First-principles data

Task: estimate the r2SCAN+rVV10 with HSE06 band edges result for a film of marcasite-type OsSb2(101) on cubic PbS(100).
Answer: barrier height for holes going from the film to the substrate 0.244 eV and barrier height for electrons going from the substrate to the film 0.685 eV

Task: estimate the r2SCAN+rVV10 with HSE06 band edges result for a film of orthorhombic GeF2(100) on TiSi2-type RuAl2(101).
Answer: barrier height for holes going from the film to the substrate -3.17 eV and barrier height for electrons going from the substrate to the film 1.37 eV

Task: estimate the r2SCAN+rVV10 with HSE06 band edges result for R-3m RbLuS2(10-14) on Cmce FeSi2(201).
Answer: barrier height for holes going from the film to the substrate -1.66 eV and barrier height for electrons going from the substrate to the film -0.0453 eV

Task: estimate the r2SCAN+rVV10 with HSE06 band edges result for a film of orthorhombic MoO3(100) on antifluorite Mg2Si(110), lattice match 2.
Answer: barrier height for holes going from the film to the substrate -2.84 eV and barrier height for electrons going from the substrate to the film -0.170 eV

Task: estimate the r2SCAN+rVV10 with HSE06 band edges result for a film of rhombohedral RbLuSe2(10-14) on TiO2(100) [P4_2/mnm].
Answer: barrier height for holes going from the film to the substrate 2.67 eV and barrier height for electrons going from the substrate to the film 1.95 eV

Q: What does r2SCAN+rVV10 with HSE06 band edges give for a film of trigonal SrMg2As2(0001) on vacancy-ordered double perovskite Cs2ZrCl6(111)?
A: The barrier height for holes going from the film to the substrate is 4.36 eV and the barrier height for electrons going from the substrate to the film is 1.29 eV.

Task: estimate the r2SCAN+rVV10 with HSE06 band edges result for a film of tetragonal XeIF7(110) on HfO2(010) [Pbca], lattice match 2.
Answer: barrier height for holes going from the film to the substrate -0.847 eV and barrier height for electrons going from the substrate to the film -2.16 eV

Task: estimate the r2SCAN+rVV10 with HSE06 band edges result for a film of cubic Li2AgSb(100) on cubic InSb(100), lattice match 2.
Answer: barrier height for holes going from the film to the substrate 0.700 eV and barrier height for electrons going from the substrate to the film 1.28 eV

Q: What does r2SCAN+rVV10 with HSE06 band edges give for a film of cubic GeTe(110) on orthorhombic Sr2SnS4(100)?
A: The barrier height for holes going from the film to the substrate is 2.41 eV and the barrier height for electrons going from the substrate to the film is -0.897 eV.

Task: estimate the r2SCAN+rVV10 with HSE06 band edges result for Pnma MoO3(100) on Cc Cu2SiSe3(010).
Answer: barrier height for holes going from the film to the substrate -2.49 eV and barrier height for electrons going from the substrate to the film -0.699 eV

Task: estimate the r2SCAN+rVV10 with HSE06 band edges result for a film of cubic MgSe2(100) on cubic Si(110), lattice match 2.
Answer: barrier height for holes going from the film to the substrate -0.801 eV and barrier height for electrons going from the substrate to the film 0.748 eV

Q: What does r2SCAN+rVV10 with HSE06 band edges give for a film of cubic BaSnO3(100) on TiO2(100) [P4_2/mnm]?
A: The barrier height for holes going from the film to the substrate is -1.12 eV and the barrier height for electrons going from the substrate to the film is -1.91 eV.